First-principles data

| formula | system | theory | remark | d_min(Hf_molecule–S_inhibitor) [Å] | z-position of the precursor Hf relative to the top heavy atom of the undisturbed layer [Å] | net QTAIM (Bader) charge of the adsorbed species [e] |
|---|---|---|---|---|---|---|
| amorphous Si3N4 with 4.3 NH2 and 4.3 NH per nm² | tetrakis(dimethylamido)hafnium adsorbed on a full inhibitor layer of 1,2-ethanedithiol (bound by ethanedithiol + NH2* → C2H5S2* + NH3; 3.4 per nm²), less one molecule per cell,, 1.16 nm² cell | r2SCAN+rVV10 | one patch of a glass that a learned potential made; the reference layer relaxed to a lower form; the slab has a lower form | 3.00 | 1.3 | -0.01 |